First-principles data

r²SCAN+SOC run on trigonal AuMgBa (#157) finished: density of states within about 0.4 eV of the Fermi level = 0.650 states/eV per atom
hybrid DFT (HSE06) run on Hf2In5 (P4/mbm) finished: density of states within about 0.4 eV of the Fermi level = 0.426 states/eV per atom
HSE12s run on trigonal Ga2AgPd2Sc (#164), neutral Pd-on-Ga antisite defect, 36-atom cell finished: density of states within about 0.4 eV of the Fermi level = 0.336 states/eV per atom
hybrid DFT (HSE06) run on Mn4AuC2As (P-6m2), neutral Mn vacancy (site 2 of 2), 32-atom cell finished: density of states within about 0.4 eV of the Fermi level = 0.346 states/eV per atom, spin polarisation near the Fermi level = -9.30 %, net spin moment of the cell = 44.6 μB, largest spin moment on one atom = 3.231 μB
DFT (r2SCAN) run on cubic AlFeCo2 (#225), Ag-on-Fe substitution, 1 in 8 finished: density of states within about 0.4 eV of the Fermi level = 0.395 states/eV per atom, spin polarisation near the Fermi level = -11.55 %, net spin moment of the cell = 38.96 μB, largest spin moment on one atom = 2.983 μB
DFT-PBEsol run on trigonal Cu4NaSe3S (#156) finished: density of states within about 0.4 eV of the Fermi level = 0.296 states/eV per atom
DFT (r2SCAN) run on trigonal NbS (niobium monosulfide) (#156), Pd-on-Nb substitution, 1 in 18 finished: density of states within about 0.4 eV of the Fermi level = 0.527 states/eV per atom
DFT-PBEsol run on TiRh3 (Pm-3m), Zr substituting for Ti, 25% Zr finished: density of states within about 0.4 eV of the Fermi level = 0.904 states/eV per atom
DFT-PBEsol run on Ag5Cu (P4/mmm), neutral Ag interstitial, 24-atom cell finished: density of states within about 0.4 eV of the Fermi level = 0.258 states/eV per atom
r²SCAN+SOC run on orthorhombic Sn4Ag3MgBa2 (#21) finished: density of states within about 0.4 eV of the Fermi level = 0.400 states/eV per atom
HISS run on trigonal Si5C3 (#156), neutral Si-on-C antisite defect (site 2 of 3), 32-atom cell finished: density of states within about 0.4 eV of the Fermi level = 0.096 states/eV per atom
DFT-PBEsol run on Ni2Ge (P63/mmc), Sn substituting for Ge, 1 in 12 finished: density of states within about 0.4 eV of the Fermi level = 0.578 states/eV per atom
hybrid DFT (HSE06) run on Co10NiCu (P3m1), Ru substituting for Co (site 2 of 10), 3.33% Ru (remark: doubtful: the cells may be in different spin or electronic states, so their differences needn't come from the stated change) finished: density of states within about 0.4 eV of the Fermi level = 0.356 states/eV per atom, spin polarisation near the Fermi level = -40.51 %, net spin moment of the cell = 56.77 μB, largest spin moment on one atom = 2.043 μB
hybrid DFT (HSE06) run on tetragonal BiIn2Pt9 (#123), neutral Pt-on-In antisite defect, 24-atom cell finished: density of states within about 0.4 eV of the Fermi level = 0.591 states/eV per atom
BEEF-vdW run on Hf3Zr3ZnBi2 (P31m) finished: density of states within about 0.4 eV of the Fermi level = 0.621 states/eV per atom
hybrid DFT (HSE06) run on hexagonal Al2Pt3La (#191), neutral missing La atom, 36-atom cell finished: density of states within about 0.4 eV of the Fermi level = 0.309 states/eV per atom
DFT (r2SCAN) run on AlB2-type chromium diboride, Al-on-Cr substitution, 12.5% Al finished: density of states within about 0.4 eV of the Fermi level = 0.346 states/eV per atom, spin polarisation near the Fermi level = 51.48 %, net spin moment of the cell = 13.68 μB, largest spin moment on one atom = 2.078 μB
DFT-PBEsol run on tetragonal NiRhLaSi2 (#119), Al-on-Ni substitution, 1 in 5 finished: density of states within about 0.4 eV of the Fermi level = 0.693 states/eV per atom
hybrid DFT (HSE06) run on tetragonal Nb3Zr3C2N4 (#99) finished: density of states within about 0.4 eV of the Fermi level = 0.294 states/eV per atom
DFT (r2SCAN) run on Ta3Nb3As2P4 (Imm2), neutral P vacancy (site 1 of 4), 48-atom cell finished: density of states within about 0.4 eV of the Fermi level = 0.263 states/eV per atom
OFR2 run on cubic Re3As7 (#229), Sb-on-As substitution (next to 1 As and 3 Re), 1 in 28 finished: density of states within about 0.4 eV of the Fermi level = 0.471 states/eV per atom
DFT-PBEsol run on triclinic Pt11PdTe6 (#1), close pair finished: density of states within about 0.4 eV of the Fermi level = 0.470 states/eV per atom
r²SCAN+rVV10 run on tetragonal In2ZnNiRh4 (#123) finished: density of states within about 0.4 eV of the Fermi level = 0.515 states/eV per atom, spin polarisation near the Fermi level = -51.52 %, largest spin moment on one atom = 1.145 μB
DFT-PBEsol run on tetragonal RuMoHf2 (#123), neutral Hf-on-Ru antisite defect, 32-atom cell finished: density of states within about 0.4 eV of the Fermi level = 0.893 states/eV per atom